Computed values

In₅NP₃As in Imm2 | SevenNet-l3i5 (machine-learned potential) | minimum optical phonon frequency ω_min at the Γ point (imaginary modes negative) 52.76 1/cm
Sc3ZnAl3Ge2 in P-62m | TASK | density of states N(E) averaged over approximately EF ± 0.2 eV 0.385 states/eV per atom
magnesium silver bromide MgAgBr₃ in R3̄, in the MgAgCl₃ lattice | DD-RSH-CAM | calculated min. direct gap 5.247 eV
Si₅Ge₃ in P4̄3m | HSE (remark: doubtful: it includes the strain energy of another functional's geometry) | formation energy per atom 0.01 eV atom⁻¹
HgSc2Se2Te2 in C2, +3% biaxial strain in the (001) plane | r²SCAN | a-axis lattice constant 8.938 angstrom | cell parameter along the b axis 12.58 angstrom | lattice parameter c 6.111 angstrom | mass density 4.781 g/cm3 | mean NN distance 2.669 angstrom | minimum distance from Te to its nearest neighbors 2.803 angstrom
α-ThSi2-type LaSi₂ in I4₁/amd | GGA-PBEsol | average volume per atom 21.0 Å^3/atom
iron nickel zinc nitride Fe₂NiZnN in P4/mmm | r2SCAN+rVV10 | density of states N(E) averaged over approximately EF ± 0.4 eV 0.513 states/eV per atom | spin polarization ratio near the Fermi energy -56.27 % | maximum spin magnetic moment on a single atom 2.447 μB
Ca₃GeF₂ in Cmcm | r²SCAN | minimum optical phonon frequency ω_min at the Γ point (imaginary modes negative) 63.40 1/cm | ε∞ (isotropic average) 8.794 | direction-averaged n(0) 2.966